RPBE//r2SCAN+rVV10 predicts that the reaction AlMe2(OiPr) → AlMe(OiPr)* + Me* (dissociative adsorption) on pristine TiN(100) surface (1.16 nm² surface cell) (remark: r2SCAN+rVV10 missed its lab check on barriers; its electronic state is in doubt) has a transition-state energy relative to the adsorbed state of 1.80 eV, an E_TS − E(separated reactants) of 1.07 eV and an energy barrier of the reverse step of 0.00 eV.
r²SCAN gives an O atom (bonded to 3 In at 2.02 to 2.14 Å) in amorphous In-Ga oxide (In:Ga = 3:1) (defect-free, quenched sample 5) (remark: such values missed their lab check; a learned potential made the glass) a C_Q(¹⁷O) of 4.71 MHz and a quadrupole asymmetry parameter η of 0.24.